Computed values

formula  space group  functional  E<sub>f</sub> [eV atom⁻¹]
GaCaH<sub>5</sub>  P2<sub>1</sub>  r2SCAN  -0.25
CuMgP2O7  P-1  r²SCAN+U+rVV10  -2.37